At the LC-ωPBE-D3(BJ)/SMD//B3LYP-D4 level, the conversion of Cl<sub>2</sub> and SiH(OSiH<sub>3</sub>)<sub>3</sub> to HCl and SiCl(OSiH<sub>3</sub>)<sub>3</sub> in an aqueous medium (undissociated solutes at 1 mol L⁻¹ in pure water, no explicit solvent molecules) (remark: checked against only a few measurements) shows a reaction Gibbs energy Δ<sub>r</sub>G at 25 °C of -295.9 kJ/mol.
At the r2SCAN-D4/SMD//B3LYP-D4 level, the conversion of Si(OH)(NH<sub>2</sub>)<sub>3</sub> and H<sub>2</sub>O<sub>2</sub> to NH<sub>3</sub> and Si(OH)(NH<sub>2</sub>)<sub>2</sub>(OOH) in an aqueous medium (undissociated solutes at 1 mol L⁻¹ in pure water, no explicit solvent molecules) (remark: checked against only a few measurements) shows a reaction Gibbs energy Δ<sub>r</sub>G at 25 °C of -37.2 kJ/mol.